Computed values

Compound	Space group	Theory	Enthalpy of formation [eV per atom]
Sr₂MnTeO₆	C2/m	DFT-PBEsol	-2.09